DFT results

compound  symmetry  case  functional  remark  result
AgCu  P4/nmm, tetragonal  -  rev-vdW-DF2  -  computed E_gap 0.00 eV
Ba3SnO5  I4/mcm, tetragonal  -  MACE-MPA-0+D3(BJ) (machine-learned potential)  -  elastic constant C44 37.75 GPa; highest Γ-point phonon frequency of the simulation cell 687.2 cm-1
Y3AlO6  Cmc21, orthorhombic  -  mBJ  doubtful  hole conductivity effective mass (directional harmonic mean) 1.957 m_e
CdAs2  I4122  neutral Cd-on-As antisite, 24-atom cell  DFT-r2SCAN  -  mean radial displacement of the defect's first coordination shell (positive outward) 0.264 Å; max. displacement of host atoms 0.346 Å
TiIn  P4/mmm  (110) surface, 10.5 Å film  PET-OMAD-S (machine-learned potential)  -  surface energy 1.33 J/m²
Ni2Ge3 (10-10) surface  P-3m1, trigonal  7.0 Å thick film  WC  -  density of electronic states g(E) within roughly 0.2 eV on either side of the Fermi level 0.570 states/eV per atom
Mg4STe3  P3m1, trigonal  -  HSE06@PBE  -  computed width of the largest electronic gap close to EF 2.590 eV; computed E_LUMO − E_HOMO 2.590 eV
Ca4Si5Ge3  R3m, rhombohedral  -  PET-OMat-S (machine-learned potential)  -  ΔEf -0.41 eV per atom
InAlP2  -  (11-20) film, thickness ≈ 8 Å, indexed as {110} in the underlying cubic cell, Sb substituted for the outermost P  WC  -  electron affinity 3.83 eV
Ga3AlP4  P-4m2, tetragonal  C incorporated on the P sublattice (next to 4 Ga), 1 out of 16  DFT (LDA)  doubtful: it includes the strain energy of another functional's geometry  ΔE_sub 2.95 eV
InAlSb2  R3m, rhombohedral  Sn incorporated on the Al sublattice, biaxially strained by +0.75% in the (0001) plane ({111} in cubic notation), 25% replaced by tin  DFT-PBEsol  -  unit-cell parameter a 4.518 Å; lattice parameter c 22.15 Å; avg. dopant–NN distance (4 neighbors) 2.874 Å; relative change in volume per atom 1.284 %
CaF2-type PtGa2  -  Pb incorporated on the Pt sublattice, 1 out of 8  DFT-r2SCAN  -  unit-cell parameter a 6.028 Å; avg. dopant–NN distance (8 neighbors) 2.897 Å; relative change in volume per atom 4.849 %
CaCd2As2 (11-20) surface  P-3m1, trigonal  8.9 Å thick film  DFT-PBE  -  surface energy 0.59 J/m²
ScVGe2Si2 (010) surface  Amm2, orthorhombic  3.6 Å thick film  MACE-MPA-0 (machine-learned potential)  -  surface energy 1.24 J/m²
CdZnO2  P3m1  (11-20) surface, 8.4 Å film  MACE-MPA-0 (machine-learned potential)  -  surface energy 0.60 J/m²
LiBiSeTe  Pmn21  (100) surface, 6.7 Å film  HSE06@PBE  -  ionization potential (IP) 5.18 eV
4H-Ge  -  substitutional As atom (site 2 of 2), 1 out of 32  MACE-MPA-0 (machine-learned potential)  -  ΔE_sub 0.08 eV
Li2Fe3VO8  P63mc, hexagonal  neutral Fe vacancy defect, 28-atom supercell, elemental reference states  DFT-PBEsol  -  E_form 1.84 eV
WSiGe (010) surface  Pmmn, orthorhombic  16.1 Å thick film  DFT-r2SCAN  -  work function 4.60 eV
GeSe2  I-42d  (110) surface, 10.7 Å film  DFT-PBE  -  electron affinity 4.71 eV
InGa3AlN5  Cm, monoclinic  neutral Ga vacancy defect (site 3 of 3), supercell of 30 atoms  DFT-PBE  -  mean radial displacement of the defect's first coordination shell (positive outward) 0.228 Å; max. displacement of host atoms 0.238 Å
CoCuSi2  Pmn21, orthorhombic  -  MACE-MPA-0 (machine-learned potential)  -  ΔEf -0.23 eV per atom
Ni2AsSb  P-6m2, hexagonal  neutral As vacancy defect, 32-atom supercell, elemental reference states  DFT-PBEsol  doubtful: it includes the strain energy of another functional's geometry  E_form 2.22 eV
MoGeSi  I4mm, tetragonal  -  PBEsol+SOC  -  density of electronic states g(E) within roughly 0.2 eV on either side of the Fermi level 0.126 states/eV per atom